aluminium arsenide, Se substitutional on As (Se_As)
functional: DD-RSH-CAM
remark: this charge state isn't settled
r_min(Se–Al), charge state q = +1: 2.54 angstrom
displacement of Se from the lattice site in charge state +1: 0.01 angstrom